Computed values

formula & symmetry & system & method & calculated band gap [eV] \\
\hline
(100) MoRuV surface & P4/nmm & 6.0 Å film & DFT (PBEsol) & 0.00 \\
(110) NiTa$_8$ surface & I4/mmm & 13.5 Å film & BEEF-vdW & 0.00 \\
(010) Ag$_2$O$_2$Pd surface & Immm & 6.7 Å film & hybrid DFT (HSE06) & 0.00 \\
(11$\bar{2}$0) Al$_3$BN$_2$P$_2$ surface & P3m1 & 8.2 Å film & DFT (PBEsol) & 1.10 \\